Simulation summary

formula; system; functional; remark; result
amorphous 1:4:1 indium-gallium-zinc oxide; "O vacancy (charge +1; the missing O was bonded to 3 Ga; nearest metals Ga at 1.7 Å, Ga at 1.9 Å, Ga at 2.6 Å, Zn at 3.4 Å and Ga at 3.4 Å)"; LAK on r2SCAN geometries; "not checked against measurements; a learned potential made the glass; this form is never the stable one in HSE06"; "standard deviation of the full EPR spectrum due to In, Ga and H hyperfine splittings 59.5 mT; rms EPR linewidth ΔB_rms (whole pattern, In, Ga and H hyperfine structure, top-contributing nucleus left out) 22.1 mT; effective fraction of the ~170-atom cell over which the spin is delocalised (participation ratio) 0.043"
low-density a-InGaZnO4 (ρ = 5.53 g/cm³); "interstitial H (charge 0; with a neutral H atom or a hole on O)"; HSE06 on r2SCAN geometries; "not checked against measurements; a learned potential made the glass; such forms are almost never the stable ones; most sites ionize in HSE06"; "standard deviation σ of the entire electron paramagnetic resonance spectrum due to indium, gallium and hydrogen hyperfine splittings, mean of 10 sites 19.3 mT; narrowest overall EPR linewidth (standard deviation) from In, Ga and H hyperfine interactions across 10 sites 12.2 mT; rms width of the whole ESR spectrum from In, Ga and H hyperfine splittings (largest of 10 sites) 32.8 mT; 1σ variation in the total rms hyperfine broadening of the ESR spectrum by In, Ga and H nuclei over 10 sites 6.5 mT"
amorphous In-Ga-Zn oxide (In:Ga:Zn = 5:1:6); "interstitial H (charge 0; as H on metal; nearest metals Zn at 1.7 Å, In at 2.5 Å, Zn at 3.1 Å, In at 3.1 Å and In at 3.3 Å)"; r2SCAN; "not checked against measurements; a learned potential made the glass; the structure isn't a minimum in HSE06; this form is never the stable one in HSE06"; "standard deviation of the full EPR spectrum due to In, Ga and H hyperfine splittings 19.0 mT; rms EPR linewidth ΔB_rms (whole pattern, In, Ga and H hyperfine structure, top-contributing nucleus left out) 12.3 mT; effective fraction of the ~160-atom cell over which the spin is delocalised (participation ratio) 0.032"
amorphous 3:1:1 indium-gallium-zinc oxide; "O vacancy (charge +1; the missing O was bonded to 2 In and 1 Ga; nearest metals In at 1.7 Å, Ga at 2.0 Å, In at 2.3 Å, In at 3.0 Å and In at 3.4 Å)"; r2SCAN; "not checked against measurements; a learned potential made the glass; it may ionize in a larger cell; this form is never the stable one in HSE06"; "standard deviation of the full EPR spectrum due to In, Ga and H hyperfine splittings 165.8 mT; rms EPR linewidth ΔB_rms (whole pattern, In, Ga and H hyperfine structure, top-contributing nucleus left out) 36.9 mT; effective fraction of the ~170-atom cell over which the spin is delocalised (participation ratio) 0.074"
amorphous In-Ga-Zn oxide (In:Ga:Zn = 4:1:1); "interstitial H (charge 0; as H on metal; nearest metals Zn at 1.7 Å, In at 2.5 Å, In at 2.7 Å, Zn at 2.9 Å and In at 3.1 Å)"; LAK on r2SCAN geometries; "not checked against measurements; a learned potential made the glass; the structure isn't a minimum in HSE06; this form is never the stable one in HSE06"; "standard deviation of the full EPR spectrum due to In, Ga and H hyperfine splittings 21.5 mT; rms EPR linewidth ΔB_rms (whole pattern, In, Ga and H hyperfine structure, top-contributing nucleus left out) 14.2 mT; effective fraction of the ~170-atom cell over which the spin is delocalised (participation ratio) 0.030"
amorphous Ga-Zn mixed oxide with a molar Ga-to-Zn ratio of 1:5; "O vacancy holding one H (charge 0; as H on metal; the missing O was bonded to 1 Ga and 3 Zn; nearest metals Ga at 1.7 Å, Zn at 2.0 Å, Zn at 2.0 Å, Zn at 2.2 Å and Zn at 3.1 Å)"; HSE06 on r2SCAN geometries; "not checked against measurements; a learned potential made the glass; this form is never the stable one in HSE06"; "standard deviation of the full EPR spectrum due to In, Ga and H hyperfine splittings 64.4 mT; rms EPR linewidth ΔB_rms (whole pattern, In, Ga and H hyperfine structure, top-contributing nucleus left out) 1.4 mT; effective fraction of the ~150-atom cell over which the spin is delocalised (participation ratio) 0.045"
amorphous 3:2:1 indium-gallium-zinc oxide; "interstitial H (charge 0; as H on metal; nearest metals Zn at 1.7 Å, Zn at 2.3 Å, Ga at 2.9 Å, Ga at 3.2 Å and Ga at 3.3 Å)"; LAK on r2SCAN geometries; "not checked against measurements; a learned potential made the glass; the structure isn't a minimum in HSE06; this form is never the stable one in HSE06"; "standard deviation of the full EPR spectrum due to In, Ga and H hyperfine splittings 15.1 mT; rms EPR linewidth ΔB_rms (whole pattern, In, Ga and H hyperfine structure, top-contributing nucleus left out) 4.7 mT; effective fraction of the ~170-atom cell over which the spin is delocalised (participation ratio) 0.037"
amorphous 2:1:1 indium-gallium-zinc oxide; "O vacancy (charge +1; the missing O was bonded to 2 In and 1 Ga; nearest metals In at 2.0 Å, In at 2.1 Å, Ga at 2.8 Å, Zn at 3.7 Å and Ga at 3.8 Å)"; HSE06 on r2SCAN geometries; "not checked against measurements; a learned potential made the glass; this form is never the stable one in HSE06"; "standard deviation of the full EPR spectrum due to In, Ga and H hyperfine splittings 443.2 mT; rms EPR linewidth ΔB_rms (whole pattern, In, Ga and H hyperfine structure, top-contributing nucleus left out) 54.5 mT; effective fraction of the ~170-atom cell over which the spin is delocalised (participation ratio) 0.029"
amorphous Ga-Zn oxide (Ga:Zn = 1:1); "O vacancy (charge +1; the missing O was bonded to 2 Ga and 1 Zn; nearest metals Ga at 1.9 Å, Ga at 1.9 Å, Ga at 3.5 Å, Ga at 3.6 Å and Zn at 3.6 Å)"; r2SCAN; "not checked against measurements; a learned potential made the glass; the structure isn't a minimum in HSE06; this form is never the stable one in HSE06"; "standard deviation of the full EPR spectrum due to In, Ga and H hyperfine splittings 65.9 mT; rms EPR linewidth ΔB_rms (whole pattern, In, Ga and H hyperfine structure, top-contributing nucleus left out) 23.2 mT; effective fraction of the ~160-atom cell over which the spin is delocalised (participation ratio) 0.044"
amorphous Ga-Zn oxide (Ga:Zn = 5:1); "O vacancy (charge +1; the missing O was bonded to 1 Ga and 2 Zn; nearest metals Ga at 1.9 Å, Zn at 2.3 Å, Zn at 2.5 Å, Ga at 3.3 Å and Ga at 3.5 Å)"; HSE06 on r2SCAN geometries; "not checked against measurements; a learned potential made the glass; this form is never the stable one in HSE06"; "standard deviation of the full EPR spectrum due to In, Ga and H hyperfine splittings 98.9 mT; rms EPR linewidth ΔB_rms (whole pattern, In, Ga and H hyperfine structure, top-contributing nucleus left out) 3.6 mT; effective fraction of the ~170-atom cell over which the spin is delocalised (participation ratio) 0.023"
amorphous In-Zn oxide (In:Zn = 1:1); "interstitial H (charge 0; as H on metal; nearest metals Zn at 1.7 Å, In at 2.2 Å, Zn at 2.3 Å, In at 2.6 Å and Zn at 2.9 Å)"; HSE06 on r2SCAN geometries; "not checked against measurements; a learned potential made the glass; the structure isn't a minimum in HSE06; this form is never the stable one in HSE06"; "standard deviation of the full EPR spectrum due to In, Ga and H hyperfine splittings 25.9 mT; rms EPR linewidth ΔB_rms (whole pattern, In, Ga and H hyperfine structure, top-contributing nucleus left out) 17.2 mT; effective fraction of the ~160-atom cell over which the spin is delocalised (participation ratio) 0.045"
amorphous In-Zn mixed oxide with a molar In-to-Zn ratio of 1:2; O vacancy (charge +1); r2SCAN; "not checked against measurements; a learned potential made the glass; such forms are almost never the stable ones; most sites may ionize in a larger cell; some sites aren't minima in HSE06"; "standard deviation σ of the entire electron paramagnetic resonance spectrum due to indium, gallium and hydrogen hyperfine splittings, mean of 17 sites 180.8 mT; narrowest overall EPR linewidth (standard deviation) from In, Ga and H hyperfine interactions across 17 sites 16.0 mT; rms width of the whole ESR spectrum from In, Ga and H hyperfine splittings (largest of 17 sites) 367.7 mT; 1σ variation in the total rms hyperfine broadening of the ESR spectrum by In, Ga and H nuclei over 17 sites 98.3 mT"
amorphous 1:2:1 indium-gallium-zinc oxide; "O vacancy holding one H (charge 0; as H on metal; the missing O was bonded to 2 Ga and 1 Zn; nearest metals Ga at 1.6 Å, Zn at 2.1 Å, Ga at 2.3 Å, Ga at 3.1 Å and Zn at 3.1 Å)"; r2SCAN; "not checked against measurements; a learned potential made the glass; this form is never the stable one in HSE06"; "standard deviation of the full EPR spectrum due to In, Ga and H hyperfine splittings 58.0 mT; rms EPR linewidth ΔB_rms (whole pattern, In, Ga and H hyperfine structure, top-contributing nucleus left out) 4.6 mT; effective fraction of the ~170-atom cell over which the spin is delocalised (participation ratio) 0.041"
amorphous In-Ga mixed oxide with a molar In-to-Ga ratio of 1:2; "O vacancy (charge +1; the missing O was bonded to 3 Ga; nearest metals Ga at 1.6 Å, Ga at 1.9 Å, Ga at 2.2 Å, In at 3.2 Å and Ga at 3.7 Å)"; LAK on r2SCAN geometries; "not checked against measurements; a learned potential made the glass; this form is never the stable one in HSE06"; "standard deviation of the full EPR spectrum due to In, Ga and H hyperfine splittings 68.3 mT; rms EPR linewidth ΔB_rms (whole pattern, In, Ga and H hyperfine structure, top-contributing nucleus left out) 32.0 mT; effective fraction of the ~180-atom cell over which the spin is delocalised (participation ratio) 0.043"
amorphous 1:3:2 indium-gallium-zinc oxide; "O vacancy (charge +1; the missing O was bonded to 1 In, 1 Ga and 1 Zn; nearest metals Ga at 1.7 Å, Zn at 2.0 Å, In at 2.5 Å, Ga at 3.1 Å and In at 3.4 Å)"; LAK on r2SCAN geometries; "not checked against measurements; a learned potential made the glass; this form is never the stable one in HSE06"; "standard deviation of the full EPR spectrum due to In, Ga and H hyperfine splittings 61.9 mT; rms EPR linewidth ΔB_rms (whole pattern, In, Ga and H hyperfine structure, top-contributing nucleus left out) 5.7 mT; effective fraction of the ~170-atom cell over which the spin is delocalised (participation ratio) 0.044"
amorphous Ga2O3; "O vacancy holding one H (charge 0; as H on metal; the missing O was bonded to 3 Ga; nearest metals Ga at 1.8 Å, Ga at 2.2 Å, Ga at 2.2 Å, Ga at 3.0 Å and Ga at 3.2 Å)"; HSE06 on r2SCAN geometries; "not checked against measurements; a learned potential made the glass; this form is never the stable one in HSE06"; "standard deviation of the full EPR spectrum due to In, Ga and H hyperfine splittings 171.5 mT; rms EPR linewidth ΔB_rms (whole pattern, In, Ga and H hyperfine structure, top-contributing nucleus left out) 49.4 mT; effective fraction of the ~180-atom cell over which the spin is delocalised (participation ratio) 0.021"